Simulation summary

PbBiAl2O5F (space group P4/m)
functional: r²SCAN
shear elastic modulus: 36 GPa
Young's modulus E: 89 GPa

Bi7Se11 (space group P-3m1)
functional: r2SCAN+rVV10
shear elastic modulus: 15 GPa
Young's modulus E: 40 GPa

Sc4Se5S (space group C2/m)
functional: r²SCAN
shear elastic modulus: 32 GPa
Young's modulus E: 79 GPa

K7Sc2In7O16 (space group R3m)
functional: r²SCAN
shear elastic modulus: 49 GPa
Young's modulus E: 123 GPa

Ba6Ru3O14 (space group P3)
functional: r²SCAN
shear elastic modulus: 17 GPa
Young's modulus E: 45 GPa

Sr2Ca3V3O13 (space group P1)
functional: r2SCAN+U
shear elastic modulus: 38 GPa
Young's modulus E: 99 GPa

BaAc7Sb5Te2Se (space group Pmmm)
functional: r2SCAN+rVV10
shear elastic modulus: 30 GPa
Young's modulus E: 75 GPa

SnAs2O5 (space group Pbcn)
functional: r²SCAN
shear elastic modulus: 43 GPa
Young's modulus E: 110 GPa